When rhombohedral Ba<sub>3</sub>Bi<sub>7</sub>K<sub>4</sub>O<sub>21</sub> in #146 is calculated with r²SCAN+rVV10, the heat of formation is -1.68 eV atom⁻¹.
We ran r²SCAN, for the best-conducting or the mean polarisation on tetragonal Bi<sub>2</sub>O<sub>6</sub>TeY<sub>6</sub> in #139 and found that its energy of the first plasmon for the polarisation of highest conductivity or averaged over polarisations is 1.92 eV.
When an orthorhombic ordered K<sub>0.5</sub>Na<sub>4.5</sub>InO<sub>4</sub>(210) slab in #62 is calculated with r2SCAN, the surface energy per unit area is 0.72 J m⁻².
When Ca2CuO3 in Immm is calculated with r²SCAN+U, the shear elastic modulus is 71 GPa and the Young's modulus of elasticity is 179 GPa.